AlGaInAs3 (P3m1) / PBE / lowest optical phonon at the zone centre (negative if imaginary) 45.08 cm⁻¹
PbMgO2 (P4/nmm), -1.6% uniaxial strain along [001] / PBEsol / lowest optical phonon at the zone centre (negative if imaginary) -93.54 cm⁻¹ / mean electronic relative permittivity 4.504
Al6MgAuHf4 (C2/m) / MACE-MPA-0 (machine-learned potential) / lowest optical phonon at the zone centre (negative if imaginary) 64.75 cm⁻¹
SnPbSSe (Pmm2) / r2SCAN / lowest optical phonon at the zone centre (negative if imaginary) -36.72 cm⁻¹
Ga2InP3 (P3m1), +1.5% biaxial strain in the (0001) plane, other dimensions held / PBEsol / lowest optical phonon at the zone centre (negative if imaginary) 56.08 cm⁻¹
NiCo7Fe8 (P4/mmm) / MACE-MPA-0 (machine-learned potential) / lowest optical phonon at the zone centre (negative if imaginary) 59.05 cm⁻¹
tetragonal ZrO2, +1.2% biaxial strain in the (001) plane / PBEsol / lowest optical phonon at the zone centre (negative if imaginary) 87.34 cm⁻¹
rutile TiO2, -1.6% uniaxial strain along [001] / PBE+D3(BJ)-ATM / lowest optical phonon at the zone centre (negative if imaginary) 73.98 cm⁻¹ / mean electronic relative permittivity 7.729 / long-wavelength refractive index (mean over directions) 2.780; vs experimental value: unstrained TiO2 (rutile, P42/mnm): electronic permittivity 7.37 (weighted mean over directions), refractive index 2.903 (at 589 nm, higher of two principal indices)
Nb2MgSrO6 (P4/mmm) / MACE-MPA-0 (machine-learned potential) / lowest optical phonon at the zone centre (negative if imaginary) -195.4 cm⁻¹
Ge2SSe3 (C2), -1.6% uniaxial strain along [001] / PET-MAD-S 1.6 (machine-learned potential) / lowest optical phonon at the zone centre (negative if imaginary) 60.07 cm⁻¹
In3Lu (Pm-3m) / PET-OMAD-S (machine-learned potential) / lowest optical phonon at the zone centre (negative if imaginary) 83.06 cm⁻¹
GeSb2Se4, 2D sheet / PBE / lowest optical phonon at the zone centre (negative if imaginary) 23.45 cm⁻¹